First-principles data

At the HSE06's gap, shifted by Allen-Heine-Cardona theory (r2SCAN) and a learned potential's expansion (of a structure that only it relaxed) level, AlZn2CuSe4 (space group #121) shows a band gap energy E_g at room temperature (phonons calculated with r2SCAN) of 2.09 eV.
At the the try's gap plus its shift to 300 K, by r2SCAN's harmonic phonons, and in part a learned potential's expansion of a structure that it relaxed and DFT didn't level, Be2CaP2 (space group #164) shows a band gap energy E_g at room temperature (phonons calculated with r2SCAN) of 1.20 eV.